Simulation summary

[r²SCAN+rVV10] iodine(I) bromide in Cmcm, #63: effective electron mass in the c direction = 0.89 m_0, m_e* along b = 1.1 m_0, electron effective mass along the a axis = 4.1 m_0
[r²SCAN+rVV10] Rb2Ag2HfSe4 in C222, #21: m_e* along b = 0.32 m_0, electron effective mass along the a axis = 0.35 m_0, effective electron mass in the c direction = 0.44 m_0
[r²SCAN] CaMgOS in Pca21, #29: effective electron mass in the c direction = 0.35 m_0, electron effective mass along the a axis = 0.37 m_0, m_e* along b = 28 m_0
[r²SCAN+U] BaVF5 in P212121, #19: m_e* along b = 13 m_0